First-principles data

At the LAK on r2SCAN geometries level, a Ga atom (bonded to 5 O at 1.81 to 2.12 Å) in amorphous phase of InGaZnO$_{4}$ (270 K/ps quench) (quenched structure 5, no defects) (remark: such values missed their lab check; a learned potential made the glass) shows a nuclear quadrupole coupling constant C_Q of ⁷¹Ga of -22.4 MHz.